| formula | symmetry | method | result |
|---|---|---|---|
| trigonal V3Mn8Ga | P3m1, trigonal | r²SCAN | magnetization M 0.2 μ_B/atom |
| W2FePt | I4/mmm | r²SCAN | electronic density of states N(EF) with SO coupling 0.44 per eV per atom; cohesive energy including spin-orbit coupling 6.23 eV atom⁻¹ |
| orthorhombic La2AuTe | Cmcm, orthorhombic | r2SCAN+rVV10 | reflectivity for light of wavelength 450 nm 22 %; reflectivity for light of wavelength 550 nm 29 %; reflectivity for light of wavelength 633 nm 41 %; reflectivity for light of wavelength 650 nm 43 % |
| tetragonal BaMg6Bi4 | I4/mmm, tetragonal | HSE | calculated VBM–CBM gap 0.0 eV |